Calculated properties

formula & space group & theory & result \\
\hline
V72MnGe23N24 & Fmm2 & DFT (PBEsol) & density 6.89 g/cm³; ΔE vs. competing phases 10 meV/atom; total density of states (TDOS) at E$_{F}$ 0.72 per eV per atom \\
Ni7Pt3 & Pmm2 & r2SCAN meta-GGA & density 13.58 g/cm³; ΔE vs. competing phases 70 meV/atom; crystal binding energy relative to isolated atoms 4.99 eV per atom; total density of states (TDOS) at E$_{F}$ 1.07 per eV per atom \\